Simulation summary

compound; space group; system; functional; remark; result
one B atom on free-standing monolayer h-BN with a 21.8° tilt boundary of pentagons and heptagons, with B-B bonds; -; the relaxed defect's two sides differ, and one is called the upper, where it lands from below; HSE06-D3(BJ) on r²SCAN+rVV10 geometries; bonds of the sheet break open; total spin magnetic moment 1 μB
quartz (SiO2); P3_221, no. 154; Tc substitutional on Si (Tc(Si)), net spin 3 μB at charge 0 and 4 μB at charge -1; HISS; "from an extrapolated curve; such barriers missed their lab check, and real ones can be far lower"; classical electron capture barrier at charge 0 from the configuration coordinate diagram 1.03 eV
4H-SiC(11-20), originally bare, with an adsorbed HBr density of 7.5 nm⁻²; -; 1.07 nm² cell; r²SCAN+rVV10; from a provisional projection; "avg. ICOHP (C–Si back bonds, intact), before modification, surface C binding 1 added H -8.61 eV; ICOHP_avg,after of retained C–Si back bonds for surface C coordinated by 1 added H -7.40 eV"
inward transport of atomic fluorine at the NiSi2 (111) facet terminated by silicon; -; the most weakly bound atom of an adsorbed layer of 5.9 F atoms/nm² (3 per cell), with the others left on the surface, from its most stable site on the surface to that up to 2.58 Å deep; RPBE on rescaled rev-vdW-DF2 geometries; "not checked against measurements; a whole plane shifted sideways, so it may depend on the slab's size; the saddle leads to a state with another adatom moved"; effective barrier for the overall process, ZPE not included 4.20 eV
Si(100)-(2×1), with one H on each dimer atom; -; "band of the rock of CH3 bonded to O (mixed with the O-C stretch of CH3 bonded to O; 2 modes per cell) at the reacting site after the step Si-H* + Hf(MeCp)2Me(OMe) → Si-Hf(MeCp)2(OMe)* + CH4, 1.2 nm² cell"; rev-vdW-DF2; the product may have lower forms; ω_harm (intensity-weighted mean) 1145 cm-1
amorphous 1:3:2 indium-gallium-zinc oxide; -; "O atom (of a hydroxyl; neighbours Zn at 1.94 Å (which has 5 O), In at 2.13 Å (4 O); H at 0.977 Å; 0.98 Å from the defect) at interstitial H (charge -1; as a hydroxyl; nearest metals Zn at 2.3 Å, Zn at 2.4 Å, Ga at 2.6 Å, In at 2.6 Å and In at 3.0 Å)"; DFT-r2SCAN; "such values missed their lab check; a learned potential made the glass; metals trap two of the electrons, and in HSE06 such forms are almost never as stable as charge +1"; "¹⁷O quadrupolar coupling constant C_Q 6.17 MHz; η (EFG) 0.64"
YCl3(pyridine) → YCl3 + pyridine, isolated molecules; -; py: pyridine; r²SCAN-D4//ωB97X-D3(BJ); not checked against measurements; bond cleavage energy at 0 K 1.62 eV
hexagonal Ru; P6_3/mmc, no. 194; random distribution of Ge on the Ru sublattice, 12.0 per 100 lattice sites; DFT-PBEsol; -; g(E_F), electronic density of states per atom at the Fermi level 0.85 states/(eV atom)
Hf0.5Zr0.5O2/SiO2/Si(001); -; "Hf atom (bonded to 6 O at 2.02 to 2.23 Å; 5.7 Å from the defect's centre; 4.8 Å into the amorphous Hf0.5Zr0.5O2 from the SiO2/Hf0.5Zr0.5O2 interface nearest the channel's upper face) at interstitial H (charge +1; 1.4 Å into the amorphous Hf0.5Zr0.5O2 from the SiO2/Hf0.5Zr0.5O2 interface nearest the channel's lower face) in a stack"; DFT-HSE06; one small model of the interface; hafnium partial atomic charge (IAO scheme, ground state) 1.58 e
hydroxylated m-ZrO2(-111) slab carrying 2.3 terminal OH, 2.3 bridging OH and 2.3 H2O per square nanometre; -; "reaction O-H* + Si2Cl6 → O-Si(SiCl3)Cl2* + HCl (first ligand exchange; SiCl3 = trichlorosilyl), 1.33 nm² cell"; r²SCAN+rVV10; other bonds change too; "slab HOMO energy vs. vacuum after reaction (any gas-phase product removed) -6.84 eV; slab ε_LUMO referenced to the vacuum level (after the step, any evolved gas removed) -2.40 eV; Δμ_z per cell (z outward, surface after the step minus surface before, any gaseous product removed) -0.15 e Å"
organosilicate glass (SiCOH) with CH2 as a quarter of its bridges (modelled as Si32C16O48H32); -; reaction Si-C + HBr → Si-Br + H-C of one molecule with one Si-C bond, at one 1.85 Å bond picked as typical, with the attacked Si bonded to 2 O and 2 C, and the leaving C to 2 H and 2 Si at angles of 110°, 110° and 111° to the bond; transition-state theory on r²SCAN+rVV10; "not checked against measurements; the glass is a bond-switching model; no tunnelling or back reaction"; base-10 logarithm of the ZPE-inclusive rate prefactor in s⁻¹ at 900 °C 11.5
interstitial F in amorphous InGaZnO4 (cooled at 270 K/ps); -; -; DD-PBE0; "a learned potential made the glass; not checked against measurements; a lower hop is often missed; one hop doesn't show how mobile it is"; SD of the lowest hop barrier over sites, F hopping at charge -1 0.55 eV